[rev-vdW-DF2//r2SCAN+rVV10] Ge(111) with a full top-site Cl termination (one Cl per top Ge atom) after adsorbing 9.6 Cl per nm², removal of one surface atom as GeCl4(g), 1.25 nm² surface cell (remark: not checked against measurements; a rebuilt layer, which a real surface needn't reach; an upper bound): E_removal (easiest site found, any ligands from the surface) = 1.51 eV
[PBEsol] clean (100) face of silicon with p(2×2)-ordered buckled dimers, band of the C-C stretch of CH bonded to two C and Hf (mixed with the rock of CH3 bonded to N; the lower in wavenumber of 2 such; one mode per cell) at the reacting site after the step HfCp(NMe2)3 → Hf(C5H5)(NMe2)2* + NMe2*, cell area 1.2 nm² (remark: not checked against measurements; the product may have lower forms): IR intensity per cell with the field normal to the surface = 0.2 km/mol
[PBEsol] a single Sb adatom on Ru(10-10) (remark: not checked against measurements): energy change on adsorbing an isolated atom on the surface (negative if bound) = -5.534 eV
[harmonic transition-state theory on r2SCAN+rVV10//rev-vdW-DF2] Si₂Cl₆* → 2 SiCl₃* reaction on silicon-terminated NiSi₂(111) carrying a 5.2 nm⁻² CO precoverage, surface cell area 1.15 nm² (remark: the same calculation in rev-vdW-DF2 missed its lab check on clean surfaces' barriers; only an estimate, as no saddle converged; may be too fast, as any rise to the separated fragments isn't counted): base-10 logarithm of the forward reaction rate constant in s⁻¹ at 200 °C = -1.1, base-10 logarithm of the forward reaction rate constant in s⁻¹ at 300 °C = 1.2, base-10 logarithm of the forward reaction rate constant in s⁻¹ at 400 °C = 2.8, log10 of the reactive sticking coefficient at 300 °C, neglecting site blocking by the layer = -10.5
[HSE06] cubic La2O3 [Ia-3], interstitial Ti, with the pure elements as reservoirs (remark: a lower state may be missing; a hybrid suits this metal reservoir poorly; not checked against measurements): formation energy for EF in the middle of the band gap = -2.38 eV, ground-state defect charge for EF − EV = Eg/2 = 4 e, formation energy in the +4 charge state with the Fermi level at the valence band maximum = -12.27 eV, formation energy in the +3 charge state with the Fermi level at the valence band maximum = -9.21 eV, formation energy in the +2 charge state with the Fermi level at the valence band maximum = -5.67 eV, formation energy in the +1 charge state with the Fermi level at the valence band maximum = -1.74 eV
[HSE06 on r2SCAN+rVV10 geometries] Ce-doped polar orthorhombic ZrO₂ (Pca2₁) with Ce on 6.25% of cation sites, coherent with the (001) plane of the polar phase at +2% biaxial strain, in its own most stable orientation, one SQS supercell (Zr₃₀Ce₂O₆₄) (remark: not checked against measurements): energy relative to the polar orthorhombic Pca2_1 film = -12.4 meV per formula unit
[LAK ΔSCF on r2SCAN geometries] non-crystalline In–Ga–Zn oxide with [In]:[Ga]:[Zn] = 1:1:4, O atom (of a hydroxyl; neighbours Ga at 1.92 Å (which has 5 O), Zn at 2.00 Å (4 O), In at 2.35 Å (6 O); H at 1.008 Å; 1.01 Å from the defect) at interstitial H (charge +1; as a hydroxyl; nearest metals Zn at 2.4 Å, Ga at 2.4 Å, Zn at 2.6 Å, In at 2.7 Å and Ga at 2.8 Å) (remark: a learned potential made the glass; includes a lasting rearrangement of the glass; without the cell's charged background, about 0.2 eV higher per unit of positive charge): core-electron binding energy shift ΔCEBE of O 1s from the O mean in the defect-free film = 2.27 eV
[HSE06] tetragonal magnesium fluoride, magnesium-site beryllium, atoms exchanged with reservoirs of the pure elements (remark: not checked against measurements): formation energy for EF in the middle of the band gap = 2.21 eV, ground-state defect charge for EF − EV = Eg/2 = 0.00 e, formation energy in the +1 charge state with the Fermi level at the valence band maximum = 2.05 eV, formation energy in the 0 charge state with the Fermi level at the valence band maximum = 2.21 eV
[r2SCAN+rVV10] Pd adatom on Ag(100): minimum adatom–Ag distance in the ground-state adsorption geometry = 2.65 Å, elevation above the unadsorbed surface's outermost atom at the energetically lowest site = 1.61 Å, Bader charge at the most stable site = -0.21 e, unsigned Hirshfeld spin moment of the adatom in its ground-state adsorption site = 0.00 Bohr magnetons
[HISS + transition-state theory with a kT/h prefactor] regular Zr-O bond near the o-Hf₀.₅Zr₀.₅O₂(100)/a-SiO₂ interface, 0.6 Å into the orthorhombic Hf0.5Zr0.5O2 from interface 1, total charge 0, reaction: Zr-O + H2O → Zr-OH + H-O (remark: one path at one site in one model; a route with other bond changes is lower; not checked against measurements): log10(kf/s⁻¹) with zero-point energy correction at 125 °C = 10.6, log10(kf/s⁻¹) with zero-point energy correction at 400 °C = 11.7, base-10 logarithm of the reverse rate constant (s⁻¹) including zero-point energy at 125 °C = 4.3, base-10 logarithm of the reverse rate constant (s⁻¹) including zero-point energy at 400 °C = 8.0
[rev-vdW-DF2] hydroxylated monoclinic HfO₂(1̄11) with terminal and bridging OH densities of 2.3 and 2.3 nm⁻² respectively, band of the Hf-O stretch of OH bonded to two Hf (one mode per cell) at the reacting site after the step O-H* + MoOCl4 → O-MoOCl3* + HCl, cell area 1.3 nm² (remark: such values missed their lab check in r2SCAN+rVV10; other bonds also changed, which the equation doesn't show; the product may have lower forms; less sure, as it couples to atoms that were held): vibrational frequency in the harmonic approximation = 520 cm-1
[r2SCAN+rVV10] Sc/H co-substituted polar orthorhombic HfO₂, Sc at 6.25% of the cation sublattice and H at 3.12% of the anion sublattice, fully relaxed, single Hf₃₀Sc₂O₆₂H₂ SQS (remark: not checked against measurements): Hill average of the bulk modulus, KH = 223 GPa, GH = 116 GPa
[LAK on r2SCAN geometries] non-crystalline In–Ga–Zn oxide with [In]:[Ga]:[Zn] = 2:3:1, Ga atom (bonded to 4 O; to 5 O without the defect; 2.58 Å from the defect) at an O vacancy with one H 2.0 Å away (charge -1; as H on metal; the missing O was bonded to 1 In and 2 Ga; the metals nearest to the vacant site are In at 1.5 Å, Ga at 2.0 Å, Ga at 2.6 Å, Zn at 3.3 Å and Ga at 3.4 Å) (remark: such values missed their lab check; a learned potential made the glass; it may ionize in a larger cell; metals trap two of the electrons, and in HSE06 such forms are almost never as stable as charge +1): gallium-71 quadrupolar coupling C_Q = 16.4 MHz
[BEEF-vdW on rescaled rev-vdW-DF2 geometries] outward diffusion of P at the Si-terminated tetragonal MoSi2(112) surface, 1.2 P atoms/nm², from its most stable site up to 2.15 Å deep to that on the surface (remark: not checked against measurements; a host atom moved far off its site; metastable, as a structure with a displaced host atom lies over 1 eV lower; the saddle leads to a state with a displaced host atom): energy barrier for the entire pathway, neglecting zero-point vibrational energy = 0.08 eV
[rev-vdW-DF2//r2SCAN+rVV10] α-SiO₂ (quartz) (101̄0) with 7.6 vicinal Si–OH per nm², etch step (*O)2SiF2 + HCl(g) → (*O)SiClF2 + *OH (HCl breaking the Si-O back bond; once the site has reacted with 1 HF), 1.31 nm² surface cell (remark: r2SCAN+rVV10 missed its lab check on barriers): energy barrier from the adsorbed reactants to the transition state = 1.45 eV, transition-state energy relative to the separated reactants = 1.05 eV, reverse activation barrier = 0.77 eV
[r²SCAN] gallium zinc oxide (amorphous, 1 Ga per 5 Zn), Zn atom (bonded to 4 O at 1.87 to 2.07 Å), pristine, quenched model 6 (remark: such values missed their lab check; a learned potential made the glass; the sign means little, as η is near 1): C_Q (e²qQ/h) of ⁶⁷Zn = -22.5 MHz, EFG asymmetry parameter η = 0.96